compound  symmetry  case  theory  remark  result
Mg₂LaInSi  I4mm  -  r2SCAN  -  volume 23.9 Å³ per atom
LaSi₂TaO₈  I4̄  Cl substitutional on O (Cl_O) (site 2 of 2), 1 out of 32  vdW-DF-C09  -  net spin moment of the cell 1 μB; largest spin moment on one atom 0.530 μB
HfAuCuZn  F4̄3m  (110) face, 8.9-Å-thick slab  PBEsol  -  work function 4.47 eV
BaGa₅  -  thin (101̄0)-oriented layer, ~8 Å thick, outermost Ga replaced by Au  rMS-RPBEl  -  work function 3.68 eV
Ti₅V₇  P3̄m1  -  PBEsol  -  lowest optical phonon at the zone centre (negative if imaginary) -39.68 cm⁻¹
Co₃PdNi₂  P4/mmm  (101) face, 7.3-Å-thick slab  HSE06  -  calculated band gap 0.00 eV
PbFe₂P₄O₁₄  P1̄  -  MGGAC  not the ground state  largest spin moment on one atom 4.304 μB
Mn₄FeNi₅  C2/m  (110) face, 7.7-Å-thick slab  r2SCAN  -  work function 4.21 eV
Sc₅CSe₄  I4/m  neutral Sc-site vacancy (V_Sc) (6-fold site), 30-atom simulation cell  HSE12s  -  density of states within about 0.4 eV of the Fermi level 0.348 states/eV per atom
MgZn₂Te₃  Cmc2₁  neutral Te-site vacancy (V_Te) (site 3 of 3), 24-atom simulation cell  HSE06  -  mean outward shift of the defect site's first shell of neighbours -0.232 Å; largest shift of a host atom 0.953 Å
Hf2S3Se  P3m1  neutral S-on-Se antisite, 24-atom cell  r²SCAN+D3(BJ)  -  mean outward shift of the defect site's first shell of neighbours -0.023 Å; largest shift of a host atom 0.024 Å
GaBSi₄P₂  I4̄  -  LDA  -  energy of formation -0.07 eV per atom
AcOCl  P4/nmm  (100) face, 4.2-Å-thick slab  HSE06  -  calculated smallest direct gap 5.867 eV
V₃S₄  C2/m  (110) face, 12.2-Å-thick slab  PBEsol  not the ground state  density of states within about 0.2 eV of the Fermi level 0.655 states/eV per atom; spin polarisation near the Fermi level 13.70 %; largest spin moment on one atom 1.313 μB
NiAgCu₂In₂  P3m1  -  HSE06  doubtful: it includes the strain energy of another functional's geometry  energy of formation -0.06 eV per atom
ScHfAg₄  P4/mmm  neutral antisite Ag on the Sc sublattice (Ag_Sc), 24-atom simulation cell  r2SCAN  -  mean outward shift of the defect site's first shell of neighbours -0.006 Å; largest shift of a host atom 0.011 Å
CoRu2PtNi3  Imm2  -  HISS  -  calculated band gap 0.00 eV
MgLu₂TiO₆  P2₁/c  -  HSE06  -  calculated smallest direct gap 5.241 eV
Ti3GeN  Cmcm  neutral N vacancy, 30-atom cell, from the pure elements  HSE06  doubtful: it includes the strain energy of another functional's geometry  defect formation energy 4.47 eV
Y₂RhSi₂  -  thin (100)-oriented layer, about 13 Å thick, orientation given in the ordered crystal's axes, with lanthanum in place of the outermost yttrium  r2SCAN  -  work function 2.85 eV
CdZn₂Se₂Te  Cm  S substitutional on Se (S_Se) (next to 4 Zn), 1 out of 12  HSE06  doubtful: it includes the strain energy of another functional's geometry  substitution energy 0.02 eV
Hf2NiGeSi  C2/m  -  PBEsol  -  elastic Debye temperature 369.9 K
Y6AsN2S2  C2/m  (110) surface, 5.3 Å film  LDA  doubtful: it includes the strain energy of another functional's geometry  surface energy 1.32 J/m²
V₃Cr₂  I4/mmm  (001) face, 14.5-Å-thick slab  SevenNet-0 (machine-learned potential)  -  surface energy 2.93 J/m²